First-principles data

With DFT-r2SCAN, we obtain for a (112̄0)-oriented surface of CaHgBr₂ (No. 166) (t_film = 4.1 Å) an electron affinity of 2.32 eV.
Calculations on the (100) surface of VHfTaO6 (P42nm) (4.7 Å film) with DFT-HSE06 yield an electron affinity of 3.45 eV.
Calculations on Mn substituting for W (next to 2 Mo, 4 Pt and 6 W) in W3Mo3Pt2 (P4mm) (1 in 12) with DFT-r2SCAN yield an electronic DOS in a window of about ±0.4 eV centered on the Fermi energy of 0.769 states/eV per atom, a spin polarization near the Fermi level of -3.31 %, a total magnetic moment per cell of 2.664 μ_B and a highest spin moment of any atom of 3.408 μ_B.
With DFT-r2SCAN, we obtain for Zn substituting for Cu in HfCuAl5 (P4/mmm) (1 in 4) a lattice parameter a of 4.179 Å, a cell length c of 6.671 Å, a mean dopant-site bond length (CN = 8) of 2.534 Å and a relative change in volume per atom of 1.431 %.
With DFT-HSE06, we obtain for neutral antisite tin on the indium sublattice (site 1 of 2) in YIn₂SnSe₄ (No. 10) (32-atom simulation cell) an electronic DOS in a window of about ±0.4 eV centered on the Fermi energy of 0.216 states/eV per atom.
With DFT-HSE06, we obtain for the (10-10) surface of BaRh2In (P63/mmc) (12.0 Å film) a theoretical bandgap energy of 0.00 eV.
Calculations on a (110) film of MnRhTe (~11 Å thick, indexed on the ordered crystal's axes, outermost Mn replaced by Cd) with DFT-HSE06 yield a theoretical bandgap energy of 0.00 eV.
Calculations on Ba₂CuZn₇ (No. 115) with DFT-r2SCAN (remark: doubtful: the k-mesh, or the interpolation on it, may be too coarse) yield a lattice parameter a of 4.462 Å and a cell length c of 10.92 Å.
With DFT-r2SCAN, we obtain for a neutral Te-on-Sr antisite (next to 2 Bi and 4 Te) in Sr4BiTe3 (Pm-3m) (32-atom cell) an electronic DOS in a window of about ±0.4 eV centered on the Fermi energy of 0.452 states/eV per atom.
With DFT-HSE06, we obtain for a neutral gallium vacancy (site 1 of 4) in CuGa₅Te₈ (No. 5) (42-atom cell, chemical potentials of the pure elements) (remark: doubtful: it includes the strain energy of another functional's geometry) an energy of formation of 3.10 eV.
With HSE12s, we obtain for a (110)-oriented surface of MgSc₃Fe₂ (No. 123) (t_film = 11.0 Å) a theoretical bandgap energy of 0.00 eV.
Calculations on Si substituting for Ga in Ta4GaC3 (P63/mmc) (16.7% Si) with DFT-r2SCAN yield a lattice parameter a of 3.140 Å, a cell length c of 23.69 Å, a mean dopant-site bond length (CN = 12) of 2.953 Å and a relative change in volume per atom of -0.308 %.
Calculations on a bismuth atom occupying a tin lattice site in La₃SnO₃ (No. 12) (1 of 4 replaced) with DFT-HSE06 (remark: doubtful: the average over energy may be far from the value at the Fermi level itself, and can even change the other way) yield an electronic DOS in a window of about ±0.4 eV centered on the Fermi energy of 0.150 states/eV per atom.
Calculations on LiBaInCl₆ (No. 149) with DFT-PBEsol yield a formation energy per atom of -1.80 eV atom⁻¹.
Calculations on Cd₃Zn₂S₂Te₃ (No. 44) with DFT-PBEsol (remark: without LO-TO splitting) yield a maximum zone-center phonon frequency (no LO-TO splitting) of 268 cm⁻¹.
With HISS, we obtain for a (112̄0)-oriented surface of FeCo₇ (No. 187) (t_film = 6.1 Å) (remark: doubtful: the cells may differ in a second way, such as a distortion that only some of them made, so their differences needn't come from the stated change) an electronic DOS in a window of about ±0.2 eV centered on the Fermi energy of 0.134 states/eV per atom.
With DFT-PBEsol, we obtain for a neutral indium vacancy in Sr₂InSbO₆ (No. 14) (40-atom cell, chemical potentials of the pure elements) an energy of formation of 8.28 eV.
With BLYP, we obtain for a silver atom occupying a silicon lattice site (site 1 of 2) in alpha-silicon nitride (1 of 24 replaced) a total magnetic moment per cell of 1 μ_B and a highest spin moment of any atom of 0.282 μ_B.
With DFT-HSE06, we obtain for an iridium atom occupying an aluminum lattice site in alumina (Al₂O₃) (No. 60) (1 of 16 replaced) a lattice parameter a of 7.035 Å, a unit cell dimension b of 4.828 Å, a cell length c of 4.962 Å, a mean dopant-site bond length (CN = 6) of 2.034 Å and a relative change in volume per atom of 1.853 %.
Calculations on Cs substituting for Rb in Rb2PdH6 (Fm-3m) (1 in 8) with PBEsol+DMFT yield a max. long-lived d moment (PM state) of 0.000 μ_B and a maximum instantaneous local moment of a d shell of 0.836 μ_B.
Calculations on a (010)-oriented surface of CaTi₂N₃ (No. 71) (t_film = 4.1 Å) with mBEEF (remark: doubtful: it includes the strain energy of another functional's geometry) yield a surface energy γ of 1.26 J/m2.
With SevenNet-l3i5 (machine-learned potential), we obtain for SrSnF6 (Fm-3m) a volume per atom of 21.6 Å3/atom.
With DFT-PBEsol, we obtain for the (100) surface of Pu2Ni2Sn (P4/mbm) (10.5 Å film) (remark: not the ground state) a net magnetization of 2.08 μB/atom.
Calculations on neutral antisite niobium on the tungsten sublattice (next to 2 Nb and 6 W) in NbW₅Mo₂ (No. 12) (24-atom cell, chemical potentials of the pure elements) with PET-OMat-S (machine-learned potential) yield an energy of formation of -0.10 eV.
Calculations on neutral antisite nickel on the tin sublattice (9-fold site) in Ca₂NiSn₂ (No. 12) (30-atom simulation cell) with DFT-PBEsol yield an electronic DOS in a window of about ±0.4 eV centered on the Fermi energy of 0.577 states/eV per atom.
Calculations on a neutral Sb vacancy in SbVO4 (I41md) (24-atom cell) with DFT-r2SCAN yield a theoretical maximum bandgap in the neighbourhood of the Fermi energy of 0.390 eV and a theoretical highest occupied to lowest unoccupied eigenvalue gap of 0.000 eV.
With DFT-r2SCAN, we obtain for a phosphorus atom occupying a selenium lattice site in Sc₃Bi₂Se (No. 12) (1 of 6 replaced) a lattice parameter a of 7.129 Å, a unit cell dimension b of 12.31 Å, a cell length c of 7.160 Å, a mean dopant-site bond length (CN = 6) of 2.697 Å and a relative change in volume per atom of -0.482 %.
With DFT-PBEsol, we obtain for Hf substituting for Ti in TiVAl2 (P4/mmm) (1 in 9) an electronic DOS in a window of about ±0.4 eV centered on the Fermi energy of 0.774 states/eV per atom.
With HISS, we obtain for a (100)-oriented surface of NiHfAs₂ (No. 129) (t_film = 9.5 Å) a theoretical bandgap energy of 0.00 eV.
With DFT-r2SCAN, we obtain for a (110)-oriented surface of TaNbNi (No. 69) (t_film = 6.3 Å) a surface energy γ of 2.78 J/m2.
Calculations on a (110)-oriented surface of Mg₃Zn₂Sn (No. 123) (t_film = 11.7 Å) with DFT (LDA) yield a vacuum work function of 4.10 eV.
Calculations on a (010)-oriented surface of Pb₃S₂Se (No. 15) (t_film = 12.7 Å) with DFT-HSE06 yield an ionization energy of 4.95 eV.